r2SCAN run on C49 zirconium disilicide, (001) slab, 9.2-Å-thick slab (remark: doubtful: it includes the strain energy of another functional's geometry) finished: surface energy = 1.6 J/m2
LDA run on SrTiNi2Sb2 (R3m), (11-20) surface, 8.6 Å film (remark: doubtful: it includes the strain energy of another functional's geometry) finished: surface energy = 1.4 J/m2